Computed values

With DFT (r2SCAN), we obtain for a Si dangling bond (backed by three C) near the interface of SiO2 on 4H-SiC(11-20) (0.8 Å into the 4H-SiC from interface 2, total charge +1, reaction: Si-H + H in a bond of the channel → bare Si + H2) (remark: one path at one site in one model; an end point may not be fully relaxed; a higher saddle may be missing; more than one step, with one saddle converged; the same calculation in HSE06 missed its lab check) an energy of the transition state relative to the neutral dangling bond alone, H2 in the gas and a hole at the valence edge of 4H-SiC of 0.41 eV.